Calculated properties

Task: estimate the r2SCAN result for Cr$_{2}$InB in P6$_{3}$/mmc (in the Cr$_{2}$AlB lattice).
Answer: softest optical mode frequency at q = 0 (negative if unstable) 91.25 cm⁻¹

Q: What does MS-PBEl give for BaSn$_{2}$ in Fd-3m?
A: The computed band gap is 0.00 eV.

Q: What does HSE06 give for Sr$_{2}$Bi$_{2}$O$_{7}$ in Imma ((010) plane strained biaxially by +0.5%)?
A: The computed band gap is 1.79 eV.

Q: What does HSE06 give for Pt2B in P63/mmc (+3.38% shear strain between [0001] and [11-20]) (remark: without LO-TO splitting)?
A: The ω$_{max}$(Γ) is 544 cm⁻¹.

Q: What does MS0 give for CaPdAlSi$_{2}$ in I-4m2 ((100) plane strained biaxially by +3.6%)?
A: The density of electronic states g(E) within roughly 0.2 eV on either side of the Fermi level is 0.209 states/eV per atom, the energy difference ΔE with respect to the unstrained lattice is 28.23 meV per atom and the mean in-plane normal stress in the tension-positive convention is 6.790 GPa.

Q: What does LDA give for Zr$_{6}$CN$_{5}$ in P-3m1?
A: The density of electronic states g(E) within roughly 0.4 eV on either side of the Fermi level is 0.297 states/eV per atom.

Q: What does PET-MAD-S 1.6 (machine-learned potential) give for Ta$_{2}$As in P-62m?
A: The E$_{form}$ is -0.36 eV per atom.

Q: What does PBEsol give for MgBe$_{2}$Zn$_{2}$Te$_{5}$ in R3m?
A: The elastic-constant Debye temperature T$_{D}$ is 237.2 K.

Task: estimate the r2SCAN result for Cs$_{2}$TiF$_{6}$ in P-3m1 (remark: doubtful: two programs disagree under PBEsol; without LO-TO splitting).
Answer: ω$_{max}$(Γ) 589 cm⁻¹

Task: estimate the PET-MAD-S 1.6 (machine-learned potential) result for ordered Sr$_{1.75}$Ca$_{0.25}$As in R3m.
Answer: volume per atom 43.1 Å3/atom

Task: estimate the PBEsol result for ScAlWO6 in P-31c.
Answer: volume per atom 10.7 Å3/atom

Q: What does GW (G0W0@HSE06) give for YTeBr in Pmmn ((001) plane strained biaxially by +1%)?
A: The computed E$_{g}$ (direct) is 2.893 eV.